Formula & Symmetry & Case & Functional & Remark & Result & experiment \\
\hline
Cu$_3$Ag$_3$Sn$_2$Bi$_2$ & Pm, #6 & - & PET-OMat-S (machine-learned potential) & without LO-TO splitting & highest zone-center phonon 163 cm-1 & - \\
HfFe$_4$Zn$_2$Ge & P4/mmm, #123 & - & MACE-MPA-0 (machine-learned potential) & - & elastic constant C44 82.94 GPa; Poisson's ratio (Hill average) 0.342; longitudinal speed of sound in a polycrystal 4.622 km/s; transverse speed of sound in a polycrystal 2.264 km/s; elastic Debye temperature 319.6 K & - \\
VFe$_8$ & I4/mmm, #139 & biaxially strained by -1.5% in the (001) plane & PBEsol & doubtful & strain normal to the (001) plane 1.646 % & - \\
Ga4TeS3 & Pm & +3.38% shear strain between [100] and [010] & HSE06+D3 & - & computed smallest direct gap 2.002 eV; hole mass (harmonic mean over directions) 0.476 m_e; energy relative to the unstrained cell 3.153 meV/atom; shear stress 1.218 GPa & - \\
bromoform (CHBr$_3$) & P6$_3$, #173 & P = 2 GPa & HSE06+D3 & - & change in volume -18.62 % & - \\
MnIr3O8 & R-3m & +2% uniaxial strain along [11-20] & rev-vdW-DF2 & - & density of states within about 0.4 eV of the Fermi level 0.698 states/eV per atom; spin polarisation near the Fermi level 1.56 %; largest spin moment on one atom 2.856 μB; energy relative to the unstrained cell 3.515 meV/atom; uniaxial stress, positive in tension 5.077 GPa & - \\
Ge3Si & P21/m & -2% biaxial strain in the (001) plane & r2SCAN & - & volume 21.3 Å³/atom & - \\
FeCu$_4$CoAl$_6$ & Amm2, #38 & - & PBEsol & - & density 5.963 g/cm³; mean distance to the nearest neighbour 2.469 Å; lattice constant a 5.703 Å; lattice constant b 4.127 Å; lattice constant c 12.56 Å; mean distance from the Cu site to its first shell of neighbours 2.677 Å & - \\
SnSe & P-6m2 & - & r2SCAN & - & elastic Debye temperature 151.8 K & SnSe (orthorhombic distorted rock salt, Pnma): Debye temperature 188 K (300 K) \\
Cr$_2$NiIr$_5$ & I4/mmm, #139 & - & r2SCAN & - & density 17.35 g/cm³; mean distance to the nearest neighbour 2.662 Å; lattice constant a 5.365 Å; lattice constant c 7.472 Å; mean distance from the Ir site to its 12 nearest neighbours 2.669 Å & - \\
K$_4$Au$_2$PBi & Amm2, #38 & uniaxial strain ∥ [100]: +2% & r2SCAN & - & energy relative to the unstrained cell 0.452 meV/atom; uniaxial stress, positive in tension 0.237 GPa & - \\
HfTaZr$_2$Ge$_2$ & P4mm, #99 & - & HSE06 & - & formation energy -0.47 eV/atom & - \\
MnCo$_2$Ga$_3$ & P4/mmm, #123 & - & WC & - & formation energy -0.24 eV/atom & - \\
HfSeTe & Immm, #71 & P = 4.5 GPa & HISS & doubtful & computed smallest direct gap 1.011 eV & - \\
Hg2Zn3S5 & R3m & -3% uniaxial strain along [1-100], other dimensions held & HSE06 & - & computed band gap 1.60 eV & - \\
TaAg$_3$Al$_2$ & P6$_3$/mmc, #194 & - & HSE06 & - & density of states within about 0.4 eV of the Fermi level 0.329 states/eV per atom & - \\
YPd5Al4 & P4/mmm & - & SCAN+rVV10 & doubtful & density of states within about 0.2 eV of the Fermi level 0.367 states/eV per atom & - \\
CdBe$_4$S$_3$Te$_2$ & Imm2, #44 & applied [001]–[100] shear of +2.25% & HLE16 & doubtful & electron effective mass 0.50 m_e & - \\
Pt$_2$PdNi$_4$ & R3m, #160 & spin polarization neglected & HSE06 & - & volume 12.7 Å³/atom & - \\
Bi$_2$SbGaS$_6$ & R3m, #160 & P = 6 GPa & LDA & - & volume 20.3 Å³/atom & - \\
Ta3Ga4 & Immm & - & LDA & - & density of states within about 0.2 eV of the Fermi level 0.506 states/eV per atom & - \\
LiHfRhSn & F$\bar{4}$3m, #216 & - & M06-SX & - & computed smallest direct gap 2.501 eV; hole mass (harmonic mean over directions) 0.496 m_e & - \\
cubic PdSe$_2$ & - & applied [110]–[001] shear of +1.8% & PET-OMat-S (machine-learned potential) & - & energy relative to the unstrained cell 0.340 meV/atom; shear stress 0.317 GPa & - \\
BaAgGa$_6$ & P4/mmm, #123 & - & r2SCAN & - & volume 21.1 Å³/atom & - \\
In$_2$Al$_2$B$_3$N$_7$ & Imm2, #44 & - & PBEsol & - & electron effective mass 0.31 m_e & - \\
BaTiAs$_2$O$_8$ & P$\bar{3}$, #147 & - & HSE06 & - & computed smallest direct gap 4.648 eV; median energy of the optical transitions 9.860 eV & - \\
BaInSiF & P4/nmm & - & r2SCAN & - & computed band gap 0.00 eV & - \\
SrMnSb & P4/nmm & at 4.5 GPa & PBEsol & - & bulk modulus 68 GPa & - \\
Pd6CoAl2 & Fmmm & - & PBEsol & not the ground state & longitudinal speed of sound in a polycrystal 5.053 km/s; transverse speed of sound in a polycrystal 2.314 km/s; elastic Debye temperature 323.2 K & - \\
Sc$_4$AsS$_4$ & C2/m, #12 & - & r2SCAN & - & volume 20.4 Å³/atom & - \\
Ag$_2$HgSnSe$_4$ & Pmn2$_1$, #31 & +2% strain along [001], no Poisson relaxation & r2SCAN & - & mean distance to the nearest neighbour 2.603 Å; shortest distance from Hg to its first shell of neighbours 2.673 Å; longest distance from Hg to its first shell of neighbours 2.742 Å & - \\
Ag$_9$Cu$_3$Sn$_4$ & Pm, #6 & - & SevenNet-0 (machine-learned potential) & - & bulk modulus 80 GPa & - \\